rev-vdW-DF2 gives Mo((CH3)3CN)2(CH3)Cl adsorbed on Mo(110) (remark: a ligand is bound by another atom than usual) a d(Mo–H) in the adsorbate of 2.16 Å, a d(C–H) in the adsorbate of 1.15 Å, a longest C-C bond length in the adsorbate of 1.54 Å, a length of the longest C-N bond within the adsorbed species of 1.52 Å, a d(Mo–N) in the adsorbate of 2.14 Å and a d(Mo–Cl) in the adsorbate of 2.63 Å.